When the sodium thallium telluride NaTl₃Te₂ in No. 12 is calculated with r2SCAN+rVV10, the formation energy from the elements is -0.47 eV/atom.

When Fe11Co5 in Pm-3m is calculated with r2SCAN meta-GGA, the formation energy from the elements is -0.15 eV/atom.

When the hafnium zinc antimonide Hf₅ZnSb₃ in No. 193 is calculated with r2SCAN meta-GGA, the formation energy from the elements is -0.57 eV/atom.

When the magnesium zinc oxide MgZn₃O₄ in No. 215 is calculated with r2SCAN meta-GGA, the formation energy from the elements is -1.94 eV/atom.

We ran r2SCAN meta-GGA on the mercury zinc selenide HgZn₂Se₃ in No. 9 and found that its formation energy from the elements is -0.64 eV/atom.

We ran r2SCAN meta-GGA on LaCuZn intermetallic in No. 74 and found that its formation energy from the elements is -0.18 eV/atom.

When CaLaCrMoO₆ in No. 7 is calculated with r2SCAN+U, the formation energy from the elements is -2.90 eV/atom.

When the strontium nickel iridium oxide Sr₃NiIrO₆ in No. 167 is calculated with r2SCAN meta-GGA, the formation energy from the elements is -2.17 eV/atom.

We ran r2SCANh on Ag₂BeSiTe₄ in No. 121 and found that its formation energy from the elements is -0.18 eV/atom.

We ran HSE06+D3 on K2PtO2 in Immm and found that its formation energy from the elements is -1.16 eV/atom.

When IrBi2 in Pnnm is calculated with r2SCAN+rVV10, the formation energy from the elements is -0.03 eV/atom.

We ran r2SCAN+rVV10 on the sodium gold arsenide Na₅AuAs₂ in No. 194 and found that its formation energy from the elements is -0.55 eV/atom.

We ran r2SCAN+rVV10 on CaGeTe₂ in No. 123 and found that its formation energy from the elements is -0.92 eV/atom.

When Sr3SiO in Pnma is calculated with HSE06 hybrid DFT, the formation energy from the elements is -1.36 eV/atom.

When the barium strontium titanium oxide Ba₂SrTi₂O₇ in No. 42 is calculated with HSE06 hybrid DFT, the formation energy from the elements is -3.17 eV/atom.

When CdGa₄As₄S in No. 160 is calculated with r2SCAN meta-GGA, the formation energy from the elements is -0.52 eV/atom.

When GdGaO₃ (gadolinium orthogallate) in No. 62 is calculated with r2SCAN meta-GGA, the formation energy from the elements is -2.94 eV/atom.

When Ba₄N₂Cl₅ in No. 71 is calculated with vdW-DF3-opt2, the formation energy from the elements is -2.13 eV/atom.

When HfB12 in Fm-3m is calculated with r2SCAN meta-GGA, the formation energy from the elements is -0.20 eV/atom.

We ran r2SCAN meta-GGA on the potassium copper tantalum sulfide KCu₂TaS₄ in No. 40 and found that its formation energy from the elements is -1.01 eV/atom.

When CaCo2O4 in I41/a is calculated with r2SCAN+U+rVV10, the formation energy from the elements is -1.76 eV/atom.

We ran r2SCAN meta-GGA on Rb3LaF6 in P21/c and found that its formation energy from the elements is -3.51 eV/atom.

We ran r2SCAN meta-GGA on Hf8N5 in P-4m2 and found that its formation energy from the elements is -1.50 eV/atom.

We ran r2SCAN meta-GGA on MgSiO₃ (magnesium metasilicate) in No. 60 and found that its formation energy from the elements is -3.06 eV/atom. When it is measured, the formation enthalpy is -1544 kJ/mol (Pbcn, 298 K).